Calculated properties

r²SCAN run on GaReO5 (#19) finished: volume = 15.7 A^3/atom
PBEsol run on NaGaSi (#194) finished: volume = 22.3 A^3/atom